## Ge diffusion along the (10$\bar{1}$2)[1$\bar{2}$10] symmetric tilt grain boundary in hcp Ru
PBEsol results
remark: the same calculation in r2SCAN missed its lab check; may depend on the cell's width
E$_m$^[10$\bar{1}$$\bar{1}$] (Ge interstitial/interstitialcy): 2.46 eV